Simulation summary

Task: estimate the r²SCAN result for monoclinic Ti2K2O5 (space group C2/m, #12).
Answer: volume 15.6 A^3/atom

Q: What does HSE06 give for the (100) surface of YScGa (space group P4/nmm) (12.7 Å film)?
A: The work function is 2.90 eV.

Task: estimate the SevenNet-l3i5+D3(BJ) (machine-learned potential) result for a two-dimensional crystal of monoclinic PtS2Cl2 (space group C2/m, #12) (2 layers).
Answer: cleaving energy 0.24 J m-2

Q: What does r²SCAN give for a hexagonal In3Cu2Au3Pd(10-10) slab (space group P-62m, #189) (13.2 Å film)?
A: The computed band gap is 0.00 eV.

Q: What does HSE06 give for the Ge_{P} defect in tetragonal In3AgP2Te2 (space group P-4m2, #115) (12.5% Ge)?
A: The computed energy gap between occupied and unoccupied states is 0.000 eV.

Task: estimate the PBEsol result for tetragonal In2Pt9W (space group P4/mmm, #123).
Answer: DOS near E_F (about ±0.4 eV) 0.522 states/eV per atom

Q: What does LDA give for tetragonal Bi2Sr3BaS (space group I4mm, #107) (remark: doubtful: the cell and its end members may not have kept one structure)?
A: The E_mix (ref. Sr4Bi2S and Ba4Bi2S, both I4/mmm) is -40.48 meV/atom.

Task: estimate the HISS result for an orthorhombic NiRhMg2Sb2(010) slab (space group Ibam, #72) (18.6 Å film).
Answer: work function 4.14 eV